DFT results

When Hf2NO (R-3m) is calculated with DFT-PBEsol, the lattice constant a is 3.204 Å, the lattice constant c is 15.35 Å, the density is 14.12 g/cm³, the mean distance to the nearest neighbour is 2.224 Å and the mean distance from N to its 6 nearest neighbours is 2.197 Å.

We ran DFT-PBEsol on a carbon dopant on a nitrogen site (C_N) in rocksalt HfN (1/16 substitution) and found that its lattice constant a is 4.504 Å, its mean distance from the doped site to its 6 nearest neighbours is 2.237 Å and its change in volume per atom is 0.488 %.

When TaMoS2Se2 (P3m1) is calculated with PBE+D3(BJ), the lattice constant a is 3.290 Å and the lattice constant c is 12.34 Å.

When RuTe2 (Pa-3) is calculated with DFT-PBE, the lattice constant a is 6.461 Å, the density is 8.775 g/cm³, the mean distance to the nearest neighbour is 2.674 Å and the shortest distance between two atoms is 2.674 Å. In experiments on it, a = 6.36 Å (C2 (pyrite type)) and the density is 9.066 g/cm³ (pyrite).

We ran DFT-PBEsol on GaInP2 (R-3m) and found that its lattice constant a is 3.728 Å, its lattice constant c is 18.29 Å, its density is 5.576 g/cm³, its mean distance to the nearest neighbour is 2.599 Å and its shortest distance between two atoms is 2.558 Å.

We ran DFT-PBEsol on a zirconium dopant on a niobium site (Zr_Nb) in Al2RuNb (I-4m2) (12.5% Zr-doped) and found that its lattice constant a is 4.002 Å, its lattice constant c is 7.549 Å, its mean distance from the doped site to its 12 nearest neighbours is 2.839 Å and its change in volume per atom is 1.071 %.

When a gallium dopant on an aluminum site (Ga_Al) (site 2 of 3) in Al2Mo (Cmmm) (1/36 substitution) is calculated with DFT-r2SCAN, the lattice constant a is 4.098 Å, the lattice constant b is 12.06 Å, the lattice constant c is 3.650 Å, the mean distance from the doped site to its 12 nearest neighbours is 2.761 Å and the change in volume per atom is 0.061 %.

We ran DFT-PBEsol on a gallium dopant on a tin site (Ga_Sn) in fluorite-type Sn2Pt (1/16 substitution) and found that its lattice constant a is 6.425 Å, its mean distance from the doped site to its 4 nearest neighbours is 2.735 Å and its change in volume per atom is -1.484 %.